Calculated properties

the bilayer with HfS₂ below and PtSSe above, AbC AcB stacking, PtSSe layered S-Pt-Se from the bottom (stacking sequence read from the bottom up, capital letters denote anions, lattice-matched by strain) was studied in LDA (remark: not checked against measurements), where its perpendicular distance between facing atomic planes of neighbouring layers equals 2.806 Å, its potential step ΔV (upper minus lower vacuum) equals 600.3 mV, its frequency of the shearing vibration between rigid layers equals 16.0 cm-1 and its rigid-layer breathing mode frequency equals 32.8 cm-1.